Computed values

Within hybrid DFT (HSE06), the (C_O + Cl_O) complex in alpha-aluminum(III) oxide (charge 0, spin 1/2, about C1 symmetry, nucleus: Al with 5 O at 1.84 to 2.22 Å and 1 C at 1.97 Å, 1.97 Å from the atom with the most spin) (remark: the isotropic part lacks core polarization) is found to have a ²⁷Al Fermi contact coupling A_iso of 29.5 MHz and a ²⁷Al dipolar hyperfine coupling b (A∥ = a_iso + 2b) of 4.47 MHz.